formula; space group; case; observed; theory; remark; surface energy [J/m²]
TaW5Mo6(001); Immm, No. 71; 6.7 Å thick film; -; EAM (force field); -; 2.38
Cd4S3Te(11-20); R3m, No. 160; 10.6 Å thick film; -; BLYP+D3; doubtful: it includes the strain energy of another functional's geometry; 0.56
Rb2NbO3F; I4mm; (100) surface, 10.0 Å film; -; GGA-PBEsol; -; 0.62
NiAu2Zn(110); P4mm, No. 99; 4.0 Å thick film; -; PET-OMat-S (machine-learned potential); -; 0.99
Sr2SbBr(101); I4_1/amd, No. 141; 5.8 Å thick film; -; r²SCAN; -; 0.40
alpha-Fe2O3(11-20); -; 4.7 Å thick film; Fe2O3 (R-3c): mean surface energy 1.35 J/m² (300 K); rigid-ion Morse (force field); -; 3.66
Zr2CoGa; P21/m; (100) surface, 10.2 Å film; -; r²SCAN; -; 1.43
Rb2NaZrOF5(100); I4mm, No. 107; 9.2 Å thick film; -; r²SCAN; -; 0.40
Fr2MoOCl5(100); I4mm, No. 107; 3.6 Å thick film; -; HSE06; -; 0.11
PbBiO2F(100); P2_1/m, No. 11; 12.3 Å thick film; -; r²SCAN+rVV10; -; 0.45
NbPd2(100); I4/mmm, No. 139; 10.0 Å thick film; -; MACE-MPA-0 (machine-learned potential); -; 2.12
MgNi5; Cmmm; (010) surface, 10.7 Å film; -; SOGGA; doubtful: it includes the strain energy of another functional's geometry; 2.85
CsCaSbCl6; P312; (11-20) surface, 14.0 Å film; -; optPBE-vdW; doubtful: it includes the strain energy of another functional's geometry; 0.27
BaGa2Si2(100); Cmcm, No. 63; 6.4 Å thick film; -; HSE06; doubtful: it includes the strain energy of another functional's geometry; 0.79
anti-B-sesquioxide-type Mg3N2(100); C2/m, No. 12; 15.3 Å thick film; -; LDA; doubtful: it includes the strain energy of another functional's geometry; 1.66
Al5P3AsSb(11-20); R3m, No. 160; 8.0 Å thick film; -; LDA; doubtful: it includes the strain energy of another functional's geometry; 0.84
Ti2ZnGe3; Amm2; (010) surface, 5.5 Å film; -; PET-OMat-S (machine-learned potential); doubtful: the cells may differ in a second way, such as a distortion that only some of them made, so their differences needn't come from the stated change; 1.62
SrScAs; I4/mmm; (100) surface, 6.6 Å film; -; MACE-MPA-0 (machine-learned potential); -; 0.73
Ag2SO3(001); P2_1/c, No. 14; 14.1 Å thick film; -; r²SCAN+D4; -; 0.52
Ag3InGa3(0001); P6_3/mmc, No. 194; 4.7 Å thick film; -; r²SCAN; -; 0.55
Mg2Si(100); P4/nmm, No. 129; 6.2 Å thick film; -; mBEEF; doubtful: it includes the strain energy of another functional's geometry; 0.89
RuAsSe; P21; (100) surface, 11.2 Å film; -; PET-OMat-S (machine-learned potential); -; 0.82
Sc2InSe(11-20); P6_3/mmc, No. 194; 7.3 Å thick film; -; r²SCAN; -; 0.98
Zr3As2(100); Pnma, No. 62; 10.5 Å thick film; -; r²SCAN+D3(BJ)-ATM; -; 1.81
BaCuZn2; R-3m; (11-20) surface, 8.5 Å film; -; r²SCAN; -; 0.76
RbPdF6(11-20); R-3m, No. 166; 3.9 Å thick film; -; HSE03; doubtful: it includes the strain energy of another functional's geometry; 0.06
ThAsS(100); P4/nmm, No. 129; 4.0 Å thick film; -; GGA-PBEsol; -; 1.04
Sc2InGa2N5; C2/m; (010) surface, 9.0 Å film; -; GGA-PBEsol; -; 0.96
Sr2PdGe2(010); C2/m, No. 12; 8.8 Å thick film; -; r²SCAN+SOC; doubtful: it includes the strain energy of another functional's geometry; 0.85
LaNbSi3(11-20); P6_3/mmc, No. 194; 9.3 Å thick film; -; HSE06; doubtful: it includes the strain energy of another functional's geometry; 1.77
CrCoB(110); Fmmm, No. 69; 5.3 Å thick film; -; GGA-PBEsol; -; 3.37
MgCoO3(10-11); R-3, No. 148; 8.1 Å thick film; -; r²SCAN; -; 1.67